Computed values

Crystal & Symmetry & System & Functional & Figure of merit zT at 300 K and optimal hole doping, with κl from first principles \\
\hline
HgMg3As16 & C2 & temperature: 300 & derived from AMSET without the carriers' screening of phonons (r²SCAN's bands fitted to HSE06's, with spin-orbit coupling), and from the phonons' Boltzmann equation (r²SCAN) & 0.23 \\
CuAg3Si2Te6 & P1 & - & derived from AMSET without the carriers' screening of phonons (r²SCAN's bands fitted to HSE06's, with spin-orbit coupling), and from the phonons' Boltzmann equation (r²SCAN+rVV10) & 0.45 \\
arsenic selenide & C2/m & - & derived from AMSET without the carriers' screening of phonons (r²SCAN's bands fitted to HSE06's, with spin-orbit coupling), and from the phonons' Boltzmann equation (r²SCAN+rVV10) & 0.30 \\
BiNaTeSe & R3m & temperature: 300 & derived from AMSET without the carriers' screening of phonons (r²SCAN's bands fitted to HSE06's, with spin-orbit coupling), and from the phonons' Boltzmann equation (r²SCAN+rVV10) & 0.22 \\
sulvanite-type copper tantalum telluride & - & temperature: 300 & derived from AMSET without the carriers' screening of phonons (r²SCAN's bands fitted to HSE06's, with spin-orbit coupling), and from the phonons' Boltzmann equation (r²SCAN+rVV10) & 0.14 \\